Computed values

| Formula | System | Functional | Remark | Result |
|---|---|---|---|---|
| [MoOCl2(OH)3]²⁻ in aqueous solution | distorted O_h, 2S+1 = 2 | B3LYP-D4/C-PCM with no outer waters | - | length of the Mo–Cl bond 2.600 Å; Mo–O_oxo distance 1.717 Å; length of the shortest Mo–OH bond 1.966 Å; longest Mo–OH bond 2.017 Å |
| amorphous InGaZnO_x (In/Ga/Zn molar ratio 4/1/1) | hydroxyl's H at an O vacancy holding two H (charge +2) | r2SCAN | such values missed their lab check, which had only other elements; a learned potential made the glass; some sites aren't minima in HSE06; some sites include a lasting rearrangement of the glass | arithmetic mean of the ²H C_Q magnitudes at 7 sites 0.234 MHz; lowest absolute value of C_Q(²H) across 7 sites 0.165 MHz; largest ²H NMR quadrupolar coupling magnitude C_Q in a set of 7 sites 0.300 MHz; 1σ variation over 7 sites in the unsigned ²H NMR quadrupolar coupling C_Q 0.051 MHz |
| a free-standing (211) film of 5 cation layers cut from antipolar orthorhombic (Pbca) Hf0.5Zr0.5O2 | indexed on a 10.0 × 5.2 × 5.1 Å cell, Hf and Zr in alternate planes, at -1.5% biaxial strain, bare | one-shot HSE06 on r2SCAN+rVV10 orbitals and geometries | this method missed its lab check; the k-mesh can miss a band edge | depth of the bulk valence band maximum below the higher of the two surface vacuum levels 8.41 eV; ionisation energy from the bulk band edge (face with the lower vacuum level) 8.35 eV |
| Si dangling bond with C, C, N back bonds plus an extra Cl, near the interface of nitrided SiO2 and 4H-SiC(11-20) | 4H-SiC side, 0.7 Å from interface no. 2 | HISS | one site in one model; shallow levels aren't counted; a lower structure may be missing | stable net charge throughout the forbidden gap of the 4H polytype of SiC 0.00 e |